Simulation summary

PBEsol run on wurtzite Al0.67Sc0.33N with La on 2.08% of the cation sites, stress-free, one quasi-random Al31Sc16LaN48 cell, single domain (remark: not checked against measurements) finished: piezoelectric constant e33 = 2.68 C/m², piezoelectric constant e31 = -0.73 C/m², piezoelectric constant e15 = -0.31 C/m², piezoelectric constant e31,f of a clamped film = -2.58 C/m²
HSE06 run on diamond cubic Si in Fd-3m, interstitial C next to interstitial H, charge 0, spin 1/2, about C1 symmetry, nucleus: C with 1 H at 1.10 Å and 3 Si at 1.84 to 1.91 Å, part of the defect, 1.84 Å from the atom with the most spin finished: net spin on the atom (in its Voronoi cell) = 0.018 electrons, net s spin on the atom (in its PAW sphere) = 0.001 electrons, net p spin on the atom (in its PAW sphere) = 0.007 electrons
r2SCAN + Boltzmann transport with a constant relaxation time run on Ir3Ge7-type molybdenum antimonide, structure optimized with r2SCAN (remark: this method missed its lab check on Hall coefficients for a constant mean free path) finished: ordinary weak-field Hall coefficient at 295 K (negative if electron-like) = 0.672 ×10⁻¹⁰ m³/C
r2SCAN+rVV10 run on atomic Cl adsorbed on amorphous SiO2 with 4.1 F per nm², adsorbate density 0.69 nm^-2 (remark: one small patch, and a learned potential made the glass; the surface is metastable, as it has a lower form) finished: net Bader charge on the adsorbate = -0.07 e, vacuum level shift on adsorption = 0.01 eV, magnitude of the adsorbate's Hirshfeld spin moment = 0.86 μB
ωB97M-V/SMD//B3LYP-D4 run on the aqueous cleavage of the Si-O bond of Si(C(CH3)3)(OH)2-OSiH3 (a cluster model of a low-k film or a silane's monolayer) by F⁻, 3 further explicit waters, etchant at 1 mol/L, associative path (remark: this method missed its lab check) finished: gas-phase electronic part of the Gibbs energy barrier at 25 °C = -79.8 kJ/mol, continuum solvation part of the Gibbs energy barrier at 25 °C = 78.8 kJ/mol, zero-point part of the Gibbs energy barrier at 25 °C = 18.5 kJ/mol, thermal enthalpy part of the Gibbs energy barrier at 25 °C = -6.9 kJ/mol, entropic (-TΔS) part of the Gibbs energy barrier at 25 °C = 72.8 kJ/mol
HSE06 (relaxed in HSE06) + transition-state theory with r2SCAN prefactors run on an O vacancy in amorphous In-Ga-Zn oxide (In:Ga:Zn = 3:2:1), 174-atom sample no. 5 (remark: a learned potential made the glass; not checked against measurements) finished: log10 of the defect's diffusivity in cm²/s (at 100 °C, Fermi level at the conduction band minimum, with trapping at charge 0) = -19.3, log10 of the defect's diffusivity in cm²/s (at 200 °C, Fermi level at the conduction band minimum, with trapping at charge 0) = -15.5, log10 of the defect's diffusivity in cm²/s (at 300 °C, Fermi level at the conduction band minimum, with trapping at charge 0) = -13.0, log10 of the defect's diffusivity in cm²/s (at 400 °C, Fermi level at the conduction band minimum, with trapping at charge 0) = -11.2
ωB97M-V/SMD//B3LYP-D4 run on the second transition state in the aqueous cleavage of the Si-Br bond of SiH2(SiH3)-Br (a cluster model of silicon after a halogen's etch) by HF2⁻, 3 further explicit waters, etchant at 1 mol/L, associative path; at this point: Si-O forms and Si-Br breaks finished: intrinsic atomic orbital charge on the central Si = 0.88 e, intrinsic atomic orbital charge on the leaving Br = -0.89 e, Si-O Wiberg bond order (forming bond) = 0.04
HSE06 ΔSCF on r2SCAN+rVV10 geometries run on bare α-Al2O3(0001), Cl atom (bonded to Al of the surface; one of 3 alike) of reacted PCl3 (split into P (on O) and 3 × Cl (on Al)), coverage 0.73 per nm² (remark: not checked against measurements; other products may be lower) finished: core-level Cl 2p3/2 binding-energy shift (relative to Cl bonded to P in gaseous PCl3) = -3.03 eV
r2SCAN run on a-GaZnO (Ga:Zn = 2:1), Ga atom (bonded to 5 O; to 4 O without the defect; 2.67 Å from the defect) at interstitial H (charge +1; as a hydroxyl; nearest metals Zn at 2.2 Å, Zn at 2.4 Å, Zn at 2.5 Å, Ga at 2.7 Å and Zn at 2.9 Å) (remark: such values missed their lab check; a learned potential made the glass) finished: quadrupole coupling C_Q of ⁷¹Ga = 14.3 MHz, field-gradient asymmetry η = 0.49
PBEsol + defect scattering theory run on Nb in Im-3m, Ti on Nb's site finished: residual resistivity in the dilute limit = 0.956 μΩ cm per at.%
optB88-vdW//rev-vdW-DF2 run on breakdown of CH3N(CH3)CHC(CH3)(O)O already adsorbed on copper (111) into CH3N(CH)CH3* and CH3C(O)O* (remark: the same calculation in rev-vdW-DF2 missed its lab check) finished: activation barrier from the adsorbed reactant = 0.51 eV
r2SCAN run on amorphous In-Ga-Zn-O (In:Ga:Zn = 2:1:1), 13 O atoms (those within 4 Å of the defect) at an O vacancy holding one H (charge -1; as H on metal; the missing O was bonded to 3 In and 1 Zn; nearest metals Zn at 1.9 Å, In at 2.2 Å, In at 2.2 Å, In at 2.8 Å and Zn at 3.5 Å) (remark: not checked against measurements; a learned potential made the glass; it may ionize in a larger cell; metals trap two of the electrons, and in HSE06 such forms are almost never as stable as charge +1; without the cell's charged background, about 0.2 eV higher per unit of positive charge) finished: mean initial-state O 1s binding-energy shift (relative to the same atoms without the defect) = -0.01 eV
transition-state theory on r2SCAN+rVV10 run on clean TiN (100) facet, H2 adsorbed on a full inhibitor layer of 3-hexyne (bound by hexyne → C6H9* + ½ H2; 2.8 per nm²), lateral cell area 1.78 nm², under 10 Pa of gas (remark: this method missed its lab check on layers' densities and losses) finished: log10 of the equilibrium fractional coverage by the intact molecule, ignoring reactions (250 °C) = -8.5
r2SCAN+rVV10 run on Ir_5 cluster on uncovered β-Mo2N(001), lowest-energy geometry found, no chemical reaction with the support (remark: this method missed its lab check; rests on an intact structure that is metastable against reacting with the surface; the slab's magnetism may be an artefact) finished: binding energy per atom against isolated adatoms (positive if bound) = 0.21 eV, energy to detach one atom as an isolated adatom = 0.56 eV, energy per atom relative to the bulk metal = 0.95 eV, binding energy per atom against free atoms (positive if bound) = 6.63 eV, energy to split into adsorbed clusters of 3 and 2 atoms = 1.72 eV
r2SCAN run on a-InGaO (In:Ga = 1:5), O atom (bonded to 1 In and 2 Ga; 3.54 Å from the defect) at interstitial H (charge +1; as a hydroxyl; nearest metals Ga at 2.4 Å, Ga at 2.5 Å, In at 2.7 Å, Ga at 2.8 Å and Ga at 3.0 Å) (remark: not checked against measurements; a learned potential made the glass; without the cell's charged background, about 0.2 eV higher per unit of positive charge; with the core hole its sign may differ) finished: initial-state O 1s binding-energy shift (relative to its element's mean in the defect-free film) = 0.26 eV, initial-state O 1s binding-energy shift (relative to the same atom without the defect) = 0.25 eV
RPBE ΔSCF on r2SCAN+rVV10 geometries run on clean CoSi2(111) surface with Si–Co–Si trilayer termination, C atom (in C2H5; bonded to 3 H and C; one of 2 alike) of reacted AlEt3 (split into C2H5Al (on Co and Si) and 2 × C2H5 (on Si)), 0.91 nm⁻² coverage (remark: its lab check passed, but had no case like this; other products may be lower) finished: core-level C 1s binding energy (from the Fermi level, calibrated to one measured line) = 284.22 eV